First-principles data

r²SCAN predicts that a Fe atom occupying an Al lattice site (Fe$_\text{Al}$) in AlCu$_4$Ga$_3$Sc$_2$ [P$\bar{4}$m2] (1 out of 4) has an electronic DOS in a window of about ±0.4 eV centered on the Fermi energy of 0.529 states/eV per atom, a spin polarisation near the Fermi level of -2.85 %, a total magnetization of the cell of 2.612 μB and a highest spin magnetic moment among all atomic sites of 2.991 μB.

r²SCAN predicts that a vanadium atom occupying a molybdenum lattice site in tetragonal Sr2FeMoO6 [I4/m] (1 in 4) has a substitutional energy of -1.44 eV.